{"compound": "ScAl", "space_group": "Pm-3m", "system": "Ge in solid solution, rich limits set by the pure elements or spontaneous vacancies, ignoring other compounds", "method": "PBEsol on r²SCAN geometries", "remark": "the same calculation in r2SCAN missed its lab check; this route is in doubt", "equilibrium activation energy for diffusion by the Sc vacancy mechanism, relative to its most stable site (Sc-rich limit) [eV]": 4.49, "equilibrium activation energy Q for diffusion via Al vacancies in the Sc-rich limit, measured from its lowest-energy site [eV]": 2.93, "equilibrium activation energy Q for diffusion via Sc vacancies in the Al-rich limit, measured from its lowest-energy site [eV]": 1.69, "equilibrium activation energy for diffusion by the Al vacancy mechanism, relative to its most stable site (Al-rich limit) [eV]": 3.87}